First-principles data

[r2SCAN meta-GGA] vanadium monosulfide (space group P-6m2), with the lattice vectors of TiS: bulk resistivity at room temperature = 29 uOhm cm
[DFT (PBEsol)] Nb2W2CN3 (space group P3m1): bulk resistivity at room temperature = 15 uOhm cm
[DFT (PBEsol)] Ta3Rh5 (space group Amm2), with the lattice vectors of Mo3Rh5: bulk resistivity at room temperature = 39 uOhm cm
[DFT (PBEsol)] MoRh2 (space group Cmcm), with the lattice vectors of MoPd2: bulk resistivity at room temperature = 29 uOhm cm
[r2SCAN meta-GGA] Ti2AlSb3 (space group P-4m2): bulk resistivity at room temperature = 37 uOhm cm
[DFT (PBEsol)] Zr3MoPd2Si3 (space group Amm2) (remark: doubtful): bulk resistivity at room temperature = 98 uOhm cm
[DFT (PBEsol)] WRuAg2 (space group Amm2): bulk resistivity at room temperature = 101 uOhm cm
[r2SCAN meta-GGA] Pt3Cd2Cu (space group P-3m1): bulk resistivity at room temperature = 7 uOhm cm
[r2SCAN meta-GGA] CaScCu2Al2 (space group P-3m1): bulk resistivity at room temperature = 19 uOhm cm
[r2SCAN meta-GGA] LaZnAl (space group Imm2) (remark: doubtful): bulk resistivity at room temperature = 62 uOhm cm
[DFT (PBEsol)] Nb2MoAl (space group Ama2), with the lattice vectors of W2MoAl (remark: doubtful): bulk resistivity at room temperature = 93 uOhm cm
[r2SCAN meta-GGA] ZrTiNb2N2 (space group Pm): bulk resistivity at room temperature = 44 uOhm cm